With r²SCAN+D3(BJ), we obtain for monoclinic Ti₂Pt₃S₅Se₅ in Cm, No. 8 a cell length a of 21.59 angstrom, a b lattice parameter of 3.564 angstrom, a lattice constant c of 8.370 angstrom, a density ρ of 6.598 g/cc, an average nearest-neighbor distance ⟨d_NN⟩ of 2.436 angstrom and an interaxial angle β in the conventional cell of 104.9 °.